Computed values

Formula, Case, Functional, Remark, Result
amorphous SiO2 with 4.1 OH per nm², "reaction [C4H9O3P]H* + HfI4 → [C4H9O3P]HfI3* + HI at a full inhibitor layer of butylphosphonic acid (bound by BuPO3H2 + OH* → PC4H10O3* + H2O; 3.4 per nm²), less one molecule per cell,, 1.45 nm² cell, gas at 10 Pa", transition-state theory on HSE06-D3(BJ)//r2SCAN+rVV10, "not checked against measurements; from a constrained structure, not a true saddle; one patch of a glass that a learned potential made; the products lie above the transition state; the slab has a lower form; with estimated vibrations", "Arrhenius activation energy of the reaction from the adsorbed state at 250 °C 0.55 eV; log10 k_fwd (k_fwd in s⁻¹, adsorbed reactant) at 250 °C 7.8; log10 of the reactive sticking probability at 250 °C 0.0"
a-Al2O3 with a surface OH coverage of 7.2 per nm², "reaction [C2H5O]* + Hf(NMe2)4 → NMe2* + [C2H5O]Hf(NMe2)3 (Hf(NMe2)4 = tetrakis(dimethylamido)hafnium) at a full inhibitor layer of ethanol (bound by EtOH + OH* → C2H5O* + H2O; 5.4 per nm²), A = 1.11 nm² per cell", rev-vdW-DF2//r2SCAN+rVV10, not checked against measurements; in the adsorbed product the ligand only bridges to the surface; one patch of a glass that a learned potential made; the slab has a lower form, E(adsorbed products) − E(separated reactants) 0.28 eV
clean W(110), "reaction HfCp(NMe2)3 → Hf(C5H5)(NMe2)2* + NMe2* (HfCp(NMe2)3 = (cyclopentadienyl)tris(dimethylamido)hafnium) at a full inhibitor layer of octylphosphonic acid (bound by OctPO3H2 → PC8H18O3* + ½ H2; 5.4 per nm²), 1.48 nm² slab cell, gas phase at 10 Pa", transition-state theory on rev-vdW-DF2//r2SCAN+rVV10, "not checked against measurements; a structure isn't fully relaxed; a surface atom is drawn up, over an unknown barrier; from a constrained structure, not a true saddle; its electronic state is in doubt; with estimated vibrations", "log10 k_fwd (k_fwd in s⁻¹, adsorbed reactant) at 250 °C -126.5"
two-atom system of uncharged Li and Ti in free space, "lowest state found, E(AB) − E(A) − E(B)", scalar-relativistic CCSD(T), not checked against measurements, E_int at R = 0.7 Å 73.30 eV; E_int at R = 0.8 Å 47.25 eV; E_int at R = 0.9 Å 30.17 eV; E_int at R = 1 Å 19.26 eV; E_int at R = 1.1 Å 12.49 eV; E_int at R = 1.2 Å 8.363 eV
low-density amorphous InGaZnO4 (4.75 g/cm³), "Ga atom (bonded to 4 O; 3.16 Å from the defect) at an O vacancy holding one H (charge -1; as H on metal; the missing O was bonded to 2 In, 1 Ga and 1 Zn; nearest metals Zn at 2.1 Å, Ga at 2.2 Å, In at 2.6 Å, Ga at 3.2 Å and In at 3.2 Å)", HSE06 on r2SCAN geometries, "such values missed their lab check; a learned potential made the glass; it may ionize in a larger cell; metals trap two of the electrons, and in HSE06 such forms are almost never as stable as charge +1; includes a lasting rearrangement of the glass", ⁷¹Ga quadrupolar coupling constant C_Q -18.5 MHz
amorphous oxide with a metal composition of In:Ga:Zn = 3:1:1, "O atom (of a hydroxyl; neighbours In at 2.12 Å (which has 5 O), In at 2.31 Å (6 O); H at 0.979 Å; 0.98 Å from the defect) at interstitial H (charge +1; as a hydroxyl; nearest metals In at 2.5 Å, Ga at 2.6 Å, In at 2.7 Å, In at 2.7 Å and In at 2.8 Å), broadened by 1 eV, energy scale aligned to the experimental peak of ZnO", r2SCAN with a full core hole, not checked against measurements; a learned potential made the glass, O K-edge absorption cross section at the 1st of 2 peaks 0.92 Mb; absolute height of the 2nd of 2 peaks in the oxygen K-edge absorption spectrum 1.09 Mb
Al(CH3)BrCl* → Al(CH3)Cl* + Br* on the Al-terminated Al3Ta(110) surface, -, r2SCAN+rVV10//rev-vdW-DF2, the same calculation in rev-vdW-DF2 missed its lab check, activation energy from the adsorbed reactant 0.50 eV; transition-state energy referenced to the vapour-phase reactant -1.69 eV
CH3NH2 adsorbed on Ni/Si-terminated NiSi(010) (axes b < a < c), -, optB88-vdW//rev-vdW-DF2, the same calculation in rev-vdW-DF2 missed its lab check on binding energies, "ΔG_ads (harmonic approximation, 200 °C, 10 Pa) -0.13 eV; ΔG_ads (harmonic approximation, 300 °C, 10 Pa) 0.12 eV; ΔG_ads (harmonic approximation, 400 °C, 10 Pa) 0.37 eV"